ωB97M-V//ωB97X-D3(BJ) gives the gas-phase dissociative ionization e⁻ + Rh(iPr-amd)(CO) → Rh(iPr-amd) + CO⁺ + 2 e⁻ (iPr-amd: N,N'-diisopropylacetamidinato) (remark: not checked against measurements; a ground state's spin is unsure; spin-contaminated) a thermochemical threshold energy at 0 K of 16.35 eV.
r²SCAN-D4//ωB97X-D3(BJ) gives Cl atom elimination from AuCl2 upon gas-phase electron capture to leave the AuCl⁻ anion (remark: not checked against measurements) a thermochemical threshold energy at 0 K of 0.74 eV.
r²SCAN-D4//ωB97X-D3(BJ) gives the gas-phase dissociative electron attachment e⁻ + Ni(EtCp)(OH) → Ni(OH) + EtCp⁻ (remark: not checked against measurements) a thermochemical threshold energy at 0 K of 2.06 eV.
ωB97M-V//ωB97X-D3(BJ) predicts that the gas-phase dissociative ionization e⁻ + BMe2(SiCl3) → BMe2⁺ + SiCl3 + 2 e⁻ (remark: not checked against measurements) has a thermochemical threshold energy at 0 K of 9.78 eV.